Simulation summary

With PBEsol, we obtain for Si: the Si(001) surface with 1 Al and 2 O added, structure 64e0a4 an energy from the start of -2.27 eV.